Calculated properties

Within DFT-HSE06, C_O with added H near the a-HfO2/a-InGaZnO4 interface (6.7 Å into the amorphous InGaZnO4 from interface 1) (remark: one site in one model; includes a wider rearrangement of the stack; an unsure charge correction; the passivant doesn't stay bonded at the defect; a nearby site is lower; a lower state of another sort isn't counted; not checked against measurements) is found to have a binding energy (positive if bound) relative to interstitial H 5.8 Å into the amorphous InGaZnO4, Fermi level at the VBM of amorphous InGaZnO4 of -1.34 eV and an E_bind (> 0 if bound) relative to interstitial H 5.8 Å into amorphous InGaZnO4, EF at mid-gap (a-InGaZnO4) of -1.34 eV.